According to AM05, monoclinic Ag3Pd2Sn in C2, no. 5 (at 5 GPa) has a density of states within about 0.2 eV of the Fermi energy of 0.343 states/eV per atom.